Compound	Space group	Case	Functional	Remark	Magnetization M [μB/atom]
ordered FrMnBr0.5Cl2.5	Amm2, No. 38	+1.6% uniaxial deformation along [100]	MVS	not the ground state	1.00
PtPd5Fe2	I4/mmm, No. 139	-	PBEsol	-	1.07